Computed values

Within r²SCAN, a Cu3LiPt5(0001) slab in P-3m1, No. 164 is found to have a surface energy per unit area of 0.94 J/m2.

Within r²SCAN, an AgS2Sc(01-12) slab in P3m1, No. 156 is found to have a surface energy per unit area of 0.50 J/m2.

Within r²SCAN, a Re3WZr2(2-1-13) slab in R-3, No. 148 is found to have a surface energy per unit area of 3.05 J/m2.

a Br4Li2Sr(201) slab in C2/m, No. 12 was studied in r²SCAN, where its surface energy per unit area equals 0.18 J/m2.

a Be3Cd2SSe4(100) slab in P1, No. 1 was studied in r2SCAN+rVV10, where its surface energy per unit area equals 0.52 J/m2.

Within r²SCAN, a F18Na3Sr2Th3(211) slab in I-43m, No. 217 is found to have a surface energy per unit area of 0.69 J/m2.

The (11-23) surface of NaCdAs7O18 in R3m was studied in r2SCAN+rVV10 (remark: may be polar), where its surface energy per unit area equals 0.95 J/m2.

The (10-10) surface of KBa7Bi3Te3 in R3 was studied in r2SCAN+rVV10 (remark: may be polar), where its surface energy per unit area equals 0.60 J/m2.

Within r2SCAN+rVV10, an AcClS(110) slab in F-43m, No. 216 is found to have a surface energy per unit area of 0.60 J/m2.

Within GGA-PBEsol, the (101) surface of Th2RhCu2 in Cmcm is found to have a surface energy per unit area of 1.38 J/m2.

Within r2SCAN+rVV10, a skutterudite Ir2Se3Sn3(10-11) slab in R-3, No. 148 (remark: may be polar) is found to have a surface energy per unit area of 1.14 J/m2.

Within r²SCAN, the (010) surface of InTa2S4 in Pmm2 is found to have a surface energy per unit area of 0.07 J/m2.

Within r²SCAN, the (112) surface of La2MgTiO6 in P21/c (remark: perhaps lowered by a distortion) is found to have a surface energy per unit area of 1.21 J/m2.

a BGe3Hf5(11-20) slab in P63/mcm, No. 193 was studied in GGA-PBEsol, where its surface energy per unit area equals 2.07 J/m2.

Within r²SCAN, an AsLi7O2(110) slab in Fd-3m, No. 227 is found to have a surface energy per unit area of 0.31 J/m2.

Within r2SCAN+rVV10, a Cd2GeTe4(111) slab in P-42m, No. 111 is found to have a surface energy per unit area of 0.45 J/m2.

Within LDA, a (30-31)-oriented surface of lanthanum pentanickel (LaNi5) in P6/mmm, No. 191 is found to have a surface energy per unit area of 2.15 J/m2.

a C2PbSi(01-11) slab in P3m1, No. 156 was studied in r²SCAN (remark: may be polar), where its surface energy per unit area equals 0.52 J/m2.

Within r2SCAN+rVV10, a MoS4Ta2Te2(0001) slab in R-3m, No. 166 is found to have a surface energy per unit area of 0.19 J/m2.

a CdCuTe3Zn(20-1) slab in C2/m, No. 12 was studied in r2SCAN+rVV10, where its surface energy per unit area equals 0.35 J/m2.

Within r²SCAN, a HfNaS2(10-12) slab in P63/mmc, No. 194 is found to have a surface energy per unit area of 0.60 J/m2.

The (111) surface of KSrPO4 in Pnma was studied in r²SCAN, where its surface energy per unit area equals 0.69 J/m2.

a GePt2(111) slab in I4/mmm, No. 139 was studied in r²SCAN, where its surface energy per unit area equals 1.36 J/m2.

The (11-20) surface of La2CoAlO6 in R-3 (no spin) was studied in r²SCAN, where its surface energy per unit area equals 1.55 J/m2.

a K2O4RbV(001) slab in Pnma, No. 62 was studied in r²SCAN, where its surface energy per unit area equals 0.42 J/m2.

Within r²SCAN, a NiZr3(001) slab in Cmcm, No. 63 (without spin polarization) is found to have a surface energy per unit area of 1.99 J/m2.

Within r2SCAN+rVV10, a HfLi2Rb2Te4(010) slab in C222, No. 21 (remark: may be polar) is found to have a surface energy per unit area of 0.72 J/m2.

an As2P2S7(20-1) slab in P21/c, No. 14 was studied in r2SCAN+rVV10, where its surface energy per unit area equals 0.20 J/m2.

Within r²SCAN, the (100) surface of Pb4Ti2Ta2O13 in C2221 is found to have a surface energy per unit area of 0.72 J/m2.

Within r²SCAN, an AlPaPt5(001) slab in P4/mmm, No. 123 is found to have a surface energy per unit area of 1.67 J/m2.

Within r²SCAN, a BaLi2MgTe3(13-1) slab in C2/m, No. 12 is found to have a surface energy per unit area of 0.28 J/m2.

The (11-24) surface of BiPdTe in P63/mmc was studied in r2SCAN+rVV10 (remark: perhaps lowered by a distortion), where its surface energy per unit area equals 0.19 J/m2.